With rev-vdW-DF2 with HSE06 band edges, we obtain for the Co_i defect in wurtzite CdSe in P63mc, hexagonal (μi = μi(pure element) for every species) (remark: a lower state may be missing; not checked against measurements) an energy of defect formation with the Fermi level at the gap centre of 1.91 eV and a most stable charge state with the Fermi level at midgap of 1 e.
With transition-state theory with Eckart tunneling on ωB97M-V//ωB97X-D3(BJ), we obtain for the ligand redistribution SiCl(CH3)3(g) + AlH3(g) → SiHCl(CH3)2(g) + AlH2(CH3)(g) (remark: not checked against measurements) a common logarithm of the high-pressure limiting rate coefficient in cm³ molecule⁻¹ s⁻¹ at 100 °C of -27.6, a common logarithm of the high-pressure limiting rate coefficient in cm³ molecule⁻¹ s⁻¹ at 200 °C of -24.7, a common logarithm of the high-pressure limiting rate coefficient in cm³ molecule⁻¹ s⁻¹ at 300 °C of -22.8 and a common logarithm of the high-pressure limiting rate coefficient in cm³ molecule⁻¹ s⁻¹ at 400 °C of -21.4.
With transition-state theory on optB88-vdW//r2SCAN+rVV10 (no better than guessing on published processes), we obtain for the initial uptake of tetrakis(dimethylamido)hafnium after the inhibitor acetylacetone (enol) (100 Pa; a full layer wherever it stays) on bare TiN(100) vs. amorphous HfO2 (6.7 OH nm⁻²) (P_prec = 10 Pa) (remark: r2SCAN+rVV10 missed its lab check on sticking probabilities; first steps on ideal surfaces, not a film's selectivity; one patch of a glass that a learned potential made; the limits are for a further step that takes 1 s or no time; this approach missed its lab check on selectivity; uptake on HfO2 may be too low; uptake on TiN(100) may be too low) a lower bound on log10 of the TiN(100):HfO2 uptake-rate ratio at 150 °C of -33.3, a lower bound on log10 of the TiN(100):HfO2 uptake-rate ratio at 250 °C of -27.1, a lower bound on log10 of the TiN(100):HfO2 uptake-rate ratio at 350 °C of -22.9, an upper limit of log10 of the uptake rate on TiN(100) over that on HfO2 at 150 °C of -27.2, an upper limit of log10 of the uptake rate on TiN(100) over that on HfO2 at 250 °C of -19.5 and an upper limit of log10 of the uptake rate on TiN(100) over that on HfO2 at 350 °C of -15.8.
Calculations on single Ta atom on unsupported 1H-phase WS2 monolayer with one substitutional O at an upper-face S site with RPBE on r2SCAN+rVV10 geometries (remark: not checked against measurements; a trap on the path costs more to leave; from below, a trap on the path costs more to leave) yield a through-sheet diffusion barrier from above, starting at the landing site of 3.16 eV and a penetration barrier from below, relative to the landing site of 2.05 eV.
With r2SCAN+rVV10, we obtain for the etch step *Al + *OH + HF(g) + HF(g) → *Al-F + HF(g) + H2O(g) (HF turning OH into H2O, with a second HF as the proton's relay) on (0001) surface of AlN with 3/4 of the first-layer aluminum atoms bonded to OH and 1/4 to H2O (simulation cell of 1.00 nm²) (remark: other bonds change too; the polar slab has an unscreened field; the saddle covers only a later part of the step; the surface is metastable, as it has a lower form) a vibrational zero-point correction to ΔE‡ with respect to the pre-reaction adsorption complex of 0.03 eV and a change in zero-point energy from the separated reactants to the transition state of 0.18 eV.
Calculations on In6 cluster on freestanding monolayer MoS2 with one in 16 top S atoms missing (lowest-energy structure found, unreacted with the surface) with rev-vdW-DF2 (remark: the same calculation in r2SCAN+rVV10 missed its lab check; a larger cell may hold a lower, longer shape; the flat form isn't level) yield a per-atom atomization energy of the supported cluster, to free atoms and the bare surface of 2.11 eV.
With PBEsol, we obtain for Mo-site Y at an edge dislocation with b ∥ ⟨100⟩ in cubic Mo in Im-3m, cubic (dislocation with b = ⟨100⟩ lying along ⟨011⟩ in the (011) slip plane, defect–image distance 8.9 Å along the line) a nearest-neighbor distance of Y in the bulk of 2.79 Å and a Löwdin partial charge of Y in bulk material of -0.48 e.
Calculations on the gas-phase reaction InH2I → InH2 + I with ωB97M-V//PBE0-D3(BJ) (remark: not checked against measurements) yield a BDE at 298 K of 289.6 kJ mol⁻¹, a Gibbs free energy of reaction at 298 K and 1 bar of 254 kJ mol⁻¹, a Gibbs free energy of reaction at 500 K and 1 bar of 230 kJ mol⁻¹ and a Gibbs free energy of reaction at 700 K and 1 bar of 206 kJ mol⁻¹.